Computed values

With r2SCAN+rVV10 and r2SCAN, we obtain for C6H4MoN6O8Zn2 (I-42m) an elastic tensor component C11 of 25.9 GPa, an elastic tensor component C12 of 22.3 GPa, an elastic tensor component C13 of 1.1 GPa, an elastic tensor component C33 of 2.8 GPa, an elastic tensor component C44 of 2.9 GPa and an elastic tensor component C66 of 12.5 GPa.

Calculations on YBi2O4Br (P4/mmm) with r2SCAN with spin–orbit coupling yield a S_undoped(900 K) of -504 μV/K.

With r2SCAN meta-GGA, we obtain for CaB2C6 (Fmm2) an energy above hull (E_hull) of 42 meV/atom, a cohesion energy of 6.89 eV per atom and a ρ_calc of 2.17 g/cm3.

With r2SCAN+rVV10, we obtain for CeSe2S (P2_1/m) an ω_max of 309 cm-1, an ω_LO,max at Γ of 301 cm-1, a mean phonon frequency of 150 cm-1, a Debye temperature Θ_D based on the mean phonon frequency ⟨ω⟩ of 288 K, a width of the largest phonon bandgap of 24 cm-1 and a zero-point energy correction of 27.9 meV/atom.

With HSE06 hybrid DFT, we obtain for scheelite-type KIO4 an ε_inf of 2.55, a n of 1.60, an optical birefringence of 0.025, a reflectivity below the band gap of 0.053 and an electronic part of the polarisability (α_el) of 8.40 Å³ per formula unit. Experimentally, it has a refractive index of 1.6205 (tetragonal, at 589 nm).

With r2SCAN with spin–orbit coupling, we obtain for free holes in La6Ge3S14 (P3) a largest ratio of power factor to scattering time at room temperature of 5.5 ×10¹⁰ W/(m K² s), a largest ratio of power factor to scattering time at 600 K of 5.8 ×10¹⁰ W/(m K² s) and a largest ratio of power factor to scattering time at 900 K of 4.9 ×10¹⁰ W/(m K² s).

Calculations on Zr3O (P6_322) (absolute temperature 300 K) with r2SCAN meta-GGA (remark: metallic, and in good metals electrons carry most of the heat; the lattice part leaves out scattering by electrons, so may be too high) yield a κ_el at room temperature from the Wiedemann–Franz relation of 6.6 W/mK, a κ_lat (a axis) of 9.6 W/mK, a lattice contribution to the b-axis thermal conductivity of 9.6 W/mK and a c-axis phonon thermal conductivity k_ph of 15 W/mK.

With r2SCAN+U+rVV10, we obtain for Rb3CrCl6 (R-3c) (absolute temperature 300 K) a phonon frequency below which 50% of the heat is carried for a grain size of 100 nm of 28 cm-1 and a phonon frequency below which 90% of the heat is carried for a grain size of 100 nm of 81 cm-1.

With r2SCAN meta-GGA, we obtain for Ag3Mg2SbO6 (P3_112) (remark: signs depend on the cell's orientation) a piezoelectric charge constant (d14) of 0.0 pC/N and a piezoelectric charge constant (d22) of 0.0 pC/N.

Calculations on Ga4As3P (P-43m) with r2SCAN meta-GGA (remark: signs depend on the cell's orientation) yield an electrooptic constant r41 of 1.99 pm/V.

With r2SCAN meta-GGA, we obtain for Pt6Si5 (P21/m) (at 600 K) a phonon frequency below which 50% of the heat is carried of 37 cm-1 and a phonon frequency below which 90% of the heat is carried of 106 cm-1.

With r2SCAN with spin–orbit coupling, we obtain for holes in BaNi2P4 (Immm) (remark: The undoped crystal's own electrons and holes change the coefficient by 10 μV/K or more up to 10²¹ per cm³ at 300 K, up to 10²¹ at 600 K and up to 10²¹ at 900 K, and the second set's often at heavier doping and lower temperature too. Those values hang on the overlap, and on giving electrons and holes the same relaxation time. r2SCAN can close a real gap. HSE06 gives these bands no gap) a S at carrier concentration 1e+18 cm⁻³ and T = 900 K of 16 μV/K, a S at carrier concentration 1e+19 cm⁻³ and T = 900 K of 16 μV/K, a S at carrier concentration 1e+20 cm⁻³ and T = 900 K of 17 μV/K and a S at carrier concentration 1e+21 cm⁻³ and T = 900 K of 17 μV/K.

With r2SCAN meta-GGA, we obtain for CdSbP (C2) a n_b of 3.592, a refractive index with the optical electric field at polar angle 55° from the z-axis and azimuthal angle 0° from the x-axis of 3.838 and a refractive index with the optical electric field at polar angle 35° from the z-axis and azimuthal angle 180° from the x-axis of 4.404.

With r2SCAN with spin–orbit coupling, we obtain for free holes in Cu3PS4 (I-42m) (remark: The undoped crystal's own electrons and holes change the coefficient by 10 μV/K or more up to 10¹⁸ per cm³ at 900 K, and the second set's often at heavier doping and lower temperature too. Those values hang on the gap, and on giving electrons and holes the same relaxation time. r2SCAN usually makes a gap too narrow. HSE06 gives these bands a gap of 2.11 eV) a S at carrier concentration 1e+18 cm⁻³ and T = 300 K of 644 μV/K, a S at carrier concentration 1e+19 cm⁻³ and T = 300 K of 449 μV/K, a S at carrier concentration 1e+20 cm⁻³ and T = 300 K of 278 μV/K and a S at carrier concentration 1e+21 cm⁻³ and T = 300 K of 140 μV/K.

Calculations on NaFeAs (P4/nmm) (at 300 K) with r2SCAN meta-GGA yield a v_median of heat carriers along the axis of smallest κ of 1.6 km/s and a median lifetime of the phonons responsible for heat conduction along the hardest heat-flow direction of 14 ps.

With r2SCAN+U, we obtain for FeSeO4 (Cmcm) (remark: without LO-TO splitting) a highest phonon wavenumber at q = 0 (without LO–TO splitting) of 922 cm-1.